Simulation summary

With r2SCAN+rVV10, we obtain for the reaction Zr-O-H* + Ti(OMe)4 → Zr-O-Ti(OMe)3* + MeOH (next cycle's ligand exchange; following O-H* + ZrCl4 → O-ZrCl3* + HCl and then O-ZrCl3* + H2O → O-ZrCl2(OH)* + HCl and then O-ZrCl2(OH)* + H2O → O-ZrCl(OH)2* + HCl and then O-ZrCl(OH)2* + H2O → O-Zr(OH)3* + HCl; the grafted Zr is bonded to one O and one OH of the surface) on α-cristobalite SiO2(101) with a single-silanol surface concentration of 4.9 × 10¹⁴ cm⁻² (periodic cell with a 1.63 nm² cross section) (remark: this method missed its lab check on barriers) an activation barrier (from the adsorbed state) of 0.86 eV, a transition-state energy (relative to the separated reactants) of -1.31 eV, a reverse barrier (from the adsorbed products) of 0.80 eV and an overall barrier (largest rise from any state to a later one, desorption included) of 1.33 eV. Calculations on the reaction SiCl4 → SiCl3* + Cl* (dissociative adsorption) on bare Ge(100), with buckled dimers (p(2×2)) (1.28 nm² slab cell) with r2SCAN+rVV10 (remark: this method missed its lab check on barriers) yield an activation barrier (from the adsorbed state) of 0.43 eV, a transition-state energy (relative to the separated reactants) of 0.00 eV, a reverse barrier of 1.54 eV and an overall barrier (largest rise from any state to a later one) of 0.43 eV. With RPBE//r2SCAN+rVV10, we obtain for the reaction Br* + H* → HBr(g) (recombinative desorption) at two top atoms that face each other across a trough (Si-Br and Si-H) on H-terminated Si(110) except at the reaction site (1.25 nm² slab cell) (remark: r2SCAN+rVV10 missed its lab check on barriers; no saddle was found) an activation barrier of 2.62 eV. Calculations on the etch step (*N)SiF3 + HF(g) → *NH + SiF4(g) (HF breaking the last Si-N back bond, with a neighbouring group of the surface as the proton's relay; once the site has reacted with 2 HF) on β-Si3N4(0001) slab capped with 6.0 OH/nm² and 6.0 NH/nm² (periodic slab with a lateral area of 1.50 nm²) with HSE06-D3(BJ)//r2SCAN+rVV10 with a CCSD(T) cluster correction (remark: r2SCAN+rVV10 missed its lab check on barriers; a lower path may exist; the surface is metastable, as it has a lower form) yield an activation barrier (from the adsorbed state) of 2.19 eV, a transition-state energy (relative to the separated reactants) of 1.67 eV and a reverse barrier (from the adsorbed products) of 2.58 eV.